[ωB97M-V//ωB97X-D3(BJ)] fragmentation of an isolated SnH(CF₃) molecule into SnH⁻ and CF₃ upon electron attachment (remark: not checked against measurements): thermochemical threshold energy at 0 K = 1.32 eV
[PBEsol ΔSCF on r2SCAN+rVV10 geometries] adsorbate-free Cu (111) facet, C atom (bonded to 3 H and C) of intact adsorbed acetic acid, coverage 1.14 per nm² (remark: the hole is probably overscreened in this small cell; a charge-transfer final state, so the main line may lie higher): core-level C 1s binding energy (from the Fermi level, calibrated to one measured line) = 286.11 eV
[rev-vdW-DF2] ScCl3 adsorbed on Al/Sc-terminated Al3Sc(111) precovered with 10.3 H per nm², 1.16 nm² cell: work function change on adsorption = 0.76 eV, highest harmonic wavenumber of the adsorbate = 321 cm-1
[B2GP-PLYP-D3(BJ)//ωB97X-D3(BJ)] removal of one fluorine atom from an isolated SOF₂ molecule to leave SOF (remark: not checked against measurements): bond dissociation energy at 0 K = 3.88 eV
[DFT (LDA)] wz-ZnO with a cation-site Mg concentration of 8.33%, stress-free, one quasi-random Zn44Mg4O48 cell (remark: not checked against measurements): static permittivity perpendicular to c (at fixed strain) = 8.81, static permittivity along c (at fixed strain) = 9.60
[r2SCAN+rVV10] atomic O adsorbed on bare β-Ga₂O₃(010), coverage 0.73 per nm² (remark: not checked against measurements; the gap nearly closes, so it's sensitive to the cell and method; the surface is metastable, as it has a lower form): adsorption energy (negative if bound) = -2.89 eV, adsorption energy (against half a free O2 molecule) = -0.05 eV
[transition-state theory on HSE06-D3(BJ)//r2SCAN+rVV10] hydroxylated monoclinic ZrO2(-111), with 4.5 bridging OH per nm², reaction [C4H11O3P]* + Ru(tmm)(CO)3 → [C4H11O3P]Ru(tmm)(CO)2* + CO (Ru(tmm)(CO)3 = tricarbonyl(trimethylenemethane)ruthenium) at a full inhibitor layer of butylphosphonic acid (bound by BuPO3H2 + OH* → PC4H10O3* + H2O; 4.5 per nm²), 1.33 nm² cell, gas at 10 Pa (remark: not checked against measurements; the reference layer relaxed to a lower form; the separated products may be too high; with estimated vibrations): Arrhenius activation energy of desorption of the gaseous product (250 °C) = 0.43 eV, log10 of the rate constant of desorption of the gaseous product in s⁻¹ (250 °C) = 7.9
[DD-RSH-CAM] In₄AsP₃ (space group P4̄3m), Si_P, an ordered alloy (remark: not converged with the cell's size; this method missed its lab check): transition level above valence band (0/-1) = 0.14 eV, transition level below conduction band (0/-1) = 1.04 eV
[transition-state theory on ωB97M-V//r2SCAN+rVV10] methylated a-SiO₂ representing SiOCH, with surface densities of 2.8 nm⁻² for Si-CH₃ and 1.4 nm⁻² for OH, reaction O-H* + Hf(NEtMe)4 → O-Hf(NEtMe)3* + HNEtMe (Hf(NEtMe)4 = tetrakis(ethylmethylamido)hafnium), 1.45 nm² cell, gas at 10 Pa (remark: r2SCAN+rVV10 missed its lab check on sticking probabilities; an upper limit; no saddle was found; one patch of a glass that a learned potential made; the slab may have a lower form): log10 of the reaction probability per collision (250 °C) = 0.0
[DFT (r2SCAN)] In-Ga-O in the amorphous phase (In:Ga at. ratio 1:5), O atom (bonded to 3 Ga; 2.64 Å from the defect) at interstitial H (charge -1; as H on metal; nearest metals Ga at 1.6 Å, Ga at 2.0 Å, Ga at 2.4 Å, In at 3.1 Å and Ga at 3.2 Å) (remark: not checked against measurements; a learned potential made the glass; usually not the lowest form at this charge; without the cell's charged background, about 0.2 eV higher per unit of positive charge; with the core hole its sign may differ): initial-state O 1s binding-energy shift (relative to its element's mean in the defect-free film) = 0.01 eV, initial-state O 1s binding-energy shift (relative to the same atom without the defect) = -0.04 eV
[r2SCAN+rVV10] NEt3 adsorbed on bare Ru(0001), coverage 0.99 per nm², intact (remark: this method missed its lab check): adsorption energy (negative if bound) = -1.55 eV
[PBEsol ΔSCF on r2SCAN+rVV10 geometries] bare a-InGaZnO₄, surface Ga atom (bonded to 3 O, and to C of the adsorbate; 2.4 Å below the adsorbate-free surface's top heavy atom) beside reacted GaEt3 (split into C4H10Ga (on O) and C2H5 (on Ga)), coverage 0.86 per nm² (remark: its lab check passed, but had no case like this; one small patch, and a learned potential made the glass; other products may be lower): core-level Ga 2p3/2 binding-energy shift (relative to the substrate's own line) = -0.21 eV
[DFT (r2SCAN)] In-Zn-O in the amorphous phase (In:Zn at. ratio 1:3), O atom (bonded to 1 In and 3 Zn; 3.42 Å from the defect) at interstitial H (charge +1; as a hydroxyl; nearest metals Zn at 2.3 Å, Zn at 2.4 Å, Zn at 2.5 Å, Zn at 2.6 Å and Zn at 2.7 Å) (remark: not checked against measurements; a learned potential made the glass; without the cell's charged background, about 0.2 eV higher per unit of positive charge; with the core hole its sign may differ): initial-state O 1s binding-energy shift (relative to its element's mean in the defect-free film) = 0.15 eV, initial-state O 1s binding-energy shift (relative to the same atom without the defect) = 0.17 eV
[HSE06 on r2SCAN geometries] In-Zn-O in the amorphous phase (In:Zn at. ratio 1:1), O atom (bonded to 2 In and 1 Zn; 2.57 Å from the defect) at an O vacancy (charge +2; the missing O was bonded to 2 In and 1 Zn; nearest metals In at 2.1 Å, Zn at 2.2 Å, In at 2.3 Å, Zn at 2.9 Å and In at 2.9 Å) (remark: such values missed their lab check; a learned potential made the glass): quadrupole coupling C_Q of ¹⁷O = 5.99 MHz
[HSE06 on r2SCAN geometries] Ga-Zn-O in the amorphous phase (Ga:Zn at. ratio 1:1), O atom (bonded to 3 Zn; 3.87 Å from the defect) at an O vacancy holding two H (charge 0; as two H on metals; the missing O was bonded to 2 Ga and 1 Zn; nearest metals Ga at 1.8 Å, Zn at 1.9 Å, Ga at 2.2 Å, Zn at 3.2 Å and Ga at 3.2 Å) (remark: such values missed their lab check; a learned potential made the glass): quadrupole coupling C_Q of ¹⁷O = 4.75 MHz
[r2SCAN-D4//PBE0-D3(BJ)] gas-phase reaction AlH2(tBu) → AlH + isobutane (remark: not checked against measurements): activation enthalpy at 298 K (one step) = 198.8 kJ/mol